{"compound": "the reaction RuOF4* → RuOF3* + F* on Ru(0001) precovered with 4.9 C2H5 per nm²", "system": "1.02 nm² cell", "method": "r2SCAN+rVV10//rev-vdW-DF2", "remark": "the same calculation in rev-vdW-DF2 missed its lab check on clean surfaces' barriers; the layer has a lower arrangement that the search missed; the layer rearranges into a higher form than its reference, and a lower one may exist; the search may have missed a lower arrangement of the layer; the barrier may be far too high, as the top wasn't joined to the reactant; any barrier to entering the layer is left out; no saddle, as the path falls straight to the products", "peak energy of the proposed reaction pathway with respect to the gaseous reactant [eV]": -5.02}